| crystal | symmetry | case | functional | remark | result |
|---|---|---|---|---|---|
| Pt9AgCu2 | P4/mmm | neutral Pt vacancy (site 4 of 4), 48-atom cell, from the pure elements | SevenNet-l3i5 (machine-learned potential) | - | formation enthalpy 0.89 eV |
| Ta2NbW5 | I4/mmm | - | HSE06 hybrid DFT | doubtful: it includes the strain energy of another functional's geometry | formation energy per atom -0.09 eV per atom |
| LiNbFeSn | F-43m | neutral Sn-on-Fe antisite, 32-atom cell | r2SCAN meta-GGA | doubtful: the moment doesn't fit the electron count, so bands are partly filled on this k-mesh | total magnetization of the cell 4.519 Bohr magnetons; largest on-site spin moment 1.427 Bohr magnetons |
| ClZr | P-3m1, No. 164 | 2D form, 1 layer | r2SCAN+SOC | - | N(E) within ~0.2 eV of EF 0.541 states/eV per atom |
| Al₆Pd₅ | C2/m, No. 12 | point defect Zn(Al) (12-fold site), 1 in 30 | HSE06 hybrid DFT | - | substitution energy E_sub 0.52 eV |
| HfSe₄Sn | P2₁/m, No. 11 | - | DFT-LDA | - | theoretical bandgap 0.49 eV |
| Pt₅Rh₃ | I4/mmm, No. 139 | - | r2SCAN meta-GGA | - | N(E) within ~0.4 eV of EF 1.542 states/eV per atom |
| Pt₃Ru | P4/mmm, No. 123 | - | r2SCAN+SOC | - | avg. Fermi velocity vF 3.767 10⁵ m/s |